First-principles data

At the DFT-r2SCAN level, NaCuS2 (C2/m) shows a net magnetic moment of 0.00 μB per atom.
According to DFT-r2SCAN, AgCu2TaSe4 (P-42m) has a net magnetic moment of 0.00 μB per atom.